Crystal; Space group; Case; Method; Remark; Result; experiment
NiPt5Co2 intermetallic; I4/mmm, No. 139; -; OFR2; -; "electronic density of states near the Fermi level (within about 0.4 eV) 1.003 states/eV per atom; spin polarization near the Fermi level -42.38 %; highest spin moment of any atom 2.036 μ_B"; -
InAsS; P21/m; -; DFT (PBEsol); without LO-TO splitting; highest optical phonon frequency at Γ 274 1/cm; -
lead manganese iodide PbMn2I6; C2/m, No. 12; -; optB88-vdW; -; highest spin moment of any atom 4.489 μ_B; -
niobium vanadium carbide NbV2C; Cmcm, No. 63; -; vdW-DF3-opt2; -; atomic volume 11.8 Å³ per atom; -
mercury zinc selenide Hg2ZnSe3; P3m1, No. 156; -; HSEsol; -; calculated lowest direct band-gap energy E_dir 0.336 eV; -
Sr2Pt2Al intermetallic; Immm, No. 71; with the lattice vectors of Sr2Pt2Sn; hybrid DFT (HSE06); -; electronic density of states near the Fermi level (within about 0.2 eV) 0.355 states/eV per atom; -
Ti3Ni3In2Ga; Amm2; -; DFT (PBEsol); -; "electronic density of states near the Fermi level (within about 0.4 eV) 0.688 states/eV per atom; Voigt–Reuss–Hill shear modulus 57.85 GPa; VRH-averaged elastic modulus E 152.9 GPa; largest normal-mode wavenumber at the simulation cell's Brillouin-zone center 280.9 1/cm; alloy formation enthalpy from the P-62m parent compounds TiNiGa and TiNiIn -1.494 meV atom⁻¹; VRH Poisson's ratio 0.321"; -
Y5Ge2O12; C2/m, No. 12; -; DFT (r2SCAN); -; E_f -3.16 eV per atom; -
WReSSe3; Pmn21, No. 31; -; rVV10; -; electronic density of states near the Fermi level (within about 0.4 eV) 0.391 states/eV per atom; -
In6P3AsSb2; P3m1, No. 156; -1.5% strain along the [1-100] axis, no transverse cell relaxation; DFT (r2SCAN); without LO-TO splitting; highest optical phonon frequency at Γ 323 1/cm; -
Pt3Au2Cu intermetallic; P-3m1, No. 164; -; DFT (PBEsol); -; lowest q = 0 optical phonon frequency ν_opt (minus sign if imaginary) 30.57 1/cm; -
Ta2PdAu3 intermetallic; P4mm, No. 99; -; MACE-MPA-0 (machine-learned potential); -; lowest q = 0 optical phonon frequency ν_opt (minus sign if imaginary) 74.61 1/cm; -
ScPd4CuGa2 intermetallic; P4/mmm, No. 123; -; DFT (r2SCAN); doubtful: the k-mesh, or the interpolation on it, may be too coarse; "length of lattice vector a 4.377 Å; lattice constant c 6.175 Å"; -
Cd4ZnSTe4; R3m, No. 160; -; PET-MAD-S 1.6+D3(BJ) (machine-learned potential); -; lowest q = 0 optical phonon frequency ν_opt (minus sign if imaginary) 21.20 1/cm; -
ScTiRh intermetallic; P4/nmm, No. 129; -; DFT (r2SCAN); -; "crystallographic density D_x 6.117 g/cc; average nearest-neighbor distance 2.703 Å; length of lattice vector a 3.064 Å; lattice constant c 11.32 Å; average of the 13 shortest interatomic distances from the Rh site 2.873 Å"; -
lanthanum scandium telluride LaScTe; P4/nmm, No. 129; -; DFT-LDA; -; E_f -1.02 eV per atom; -
TaNi2Cu; I-4m2; on the lattice of ZrNi2Cu; r²SCAN+rVV10; -; "electronic density of states near the Fermi level (within about 0.2 eV) 0.719 states/eV per atom; average Fermi velocity 2.306 10⁵ m/s; spin polarization near the Fermi level 27.95 %; highest spin moment of any atom 0.172 μ_B"; -
Au2InAlS2Se2; C2, No. 5; -3% equibiaxial strain in (010); DFT (PBEsol); without LO-TO splitting; highest optical phonon frequency at Γ 457 1/cm; -
Ga5P3As2; Cm; at 2 GPa; hybrid DFT (HSE06); -; calculated lowest direct band-gap energy E_dir 2.440 eV; GaP0.6As0.4 (alloy, F-43m): smallest direct gap 2.16 eV (polycrystal, 1e+17 carriers per cm³, 300 K, electroreflectance)
Cs2HgGeCl6; Fm-3m, No. 225; -; DFT (r2SCAN); -; lowest q = 0 optical phonon frequency ν_opt (minus sign if imaginary) 41.08 1/cm; -
ordered MgBr0.5I1.5; Pm, No. 6; +3% strain along the [010] axis, no transverse cell relaxation; DFT-LDA; -; lowest q = 0 optical phonon frequency ν_opt (minus sign if imaginary) 63.32 1/cm; -
SnSi3; Pmmn; -1.5% biaxial strain in the (010) plane; DFT (PBEsol); without LO-TO splitting; highest optical phonon frequency at Γ 496 1/cm; -
SbLaO3; R3m, No. 160; -; DFT (PBEsol); -; atomic volume 20.4 Å³ per atom; -
Sc2SbTe; P-6m2; -; DFT (PBEsol); -; "directionally averaged resistivity–mean free path product 20.93 10⁻¹⁶ Ω m²; product of resistivity and electron mean free path in the ab plane 24.34 10⁻¹⁶ Ω m²; ρ × λ parallel to the c axis 16.35 10⁻¹⁶ Ω m²; VRH Poisson's ratio 0.254; isotropic aggregate V_P 4.711 km/s; polycrystalline transverse sound velocity 2.705 km/s"; -